According to HSE06, BaCa4Te3Se2 (Cm, no. 8) ((010)-plane biaxial strain: +1.2%) has a volume of 32.5 Å³ per atom.